Calculated properties

Compound  Space group  System  Theory  Remark  Result  measured
WPb2  No. 181  on the lattice of WSn2  DFT (PBE)  -  G_Hill 62.27 GPa; E_Hill 167.2 GPa; c11 270.2 GPa; c12 120.2 GPa; c13 127.9 GPa; c33 301.1 GPa  -
CuAu-I ordered InGaAs2  No. 115  -  DFT (PBE)  -  total-energy difference E − E_P3m1 -18.42 meV atom⁻¹  -
LuCo4Ge2  P42/mnm  -  DFT (PBE)  -  formation energy -0.38 eV per atom  -
La2NiS4  No. 139  -  DFT (PBE)  -  V/N 23.2 A^3/atom  -
hafnium titanate  No. 123  -  r²SCAN+D3(BJ)-ATM  -  V/N 10.0 A^3/atom  -
tetragonal germanium dioxide  -  -  WC  -  computed Eg (direct) 1.648 eV  band gap 4.68 eV (rutile)
Mg3FePt2  No. 227  -  DFT (PBE)  -  net magnetic moment μ 0.51 μB per atom  -
CoNiGeSi  P21  +3% biaxial strain in the (010) plane  DFT (PBEsol)  -  longest Si–neighbour distance in the first coordination sphere 2.932 Å; out-of-plane strain ε⊥ for the (010) orientation -2.559 %  -
CsLiTeO4  No. 82  -  DFT-LDA  -  hole conductivity effective mass (directional harmonic mean) 2.090 m₀  -
K3FeTi7O17  No. 8  -  DFT (r2SCAN)  -  max. atomic spin moment ms 4.120 μ_B  -
CdZnTe2  No. 156  -  MACE-MPA-0 (machine-learned potential)  -  V/N 33.2 A^3/atom  -
Pr2CrSbAs  No. 194  -  DFT (PBE)  -  V/N 26.9 A^3/atom  -
W3MoSe6Te2  Pmm2  +5.4% shear strain between [010] and [001]  DFT-LDA  -  electron band mass 0.70 m₀  -
ZrSeTe  No. 186  -  rev-vdW-DF2  without LO-TO splitting  highest-frequency Γ mode without LO–TO splitting 239 cm⁻¹  -
W3MoSi8  No. 12  +3% biaxial strain in the (001) plane  DFT (PBEsol)  -  longest Mo–neighbour distance in the first coordination sphere 2.680 Å; out-of-plane strain ε⊥ for the (001) orientation -1.111 %  -
Fe9PtPd2  No. 123  -0.5% biaxial strain in the (001) plane  DFT (PBEsol)  -  unit-cell edge length a 3.666 Å; lattice parameter c 11.15 Å; calculated density 10.09 g/cc; mean nearest-neighbour (NN) spacing 2.592 Å; minimum distance from Fe to its nearest neighbors 2.592 Å; longest Fe–neighbour distance in the first coordination sphere 2.615 Å  -